Simulation summary

Ag3Zn2In [Pmmn]; r²SCAN; N(EF): 0.23 per eV per atom